{"compound": "monoclinic Ba2La2SiGe3", "space_group": "Cm, No. 8", "method": "MS-B86bl", "density of states within about 0.4 eV of the Fermi level [states/eV per atom]": 0.658}
{"compound": "orthorhombic Pt3Pd13", "space_group": "Amm2, No. 38", "method": "DFT-PBEsol", "density of states within about 0.4 eV of the Fermi level [states/eV per atom]": 1.654}
{"compound": "orthorhombic PuReB2", "space_group": "Pnma, No. 62", "method": "BEEF-vdW", "density of states within about 0.4 eV of the Fermi level [states/eV per atom]": 1.369, "largest spin moment on one atom [μB]": 4.573}
{"compound": "orthorhombic MgAg2Ga5", "space_group": "Pbam, No. 55", "system": "neutral point defect V_Ga (next to 4 Ag, 6 Ga and 2 Mg), 32-atom cell", "method": "DFT-r2SCAN", "density of states within about 0.4 eV of the Fermi level [states/eV per atom]": 0.305}